DFT results

amorphous InGaZnO4 of low density (4.75 g/cm³), Zn atom (bonded to 4 O; 2.88 Å from the defect) at interstitial H (charge -1; as H on metal; nearest metals In at 1.9 Å, In at 2.1 Å, In at 2.8 Å, In at 2.8 Å and Zn at 2.9 Å) by HSE06 on r2SCAN geometries (remark: such values missed their lab check; a learned potential made the glass; the structure isn't a minimum in HSE06; usually not the lowest form at this charge) => ⁶⁷Zn NQCC (C_Q) 29.5 MHz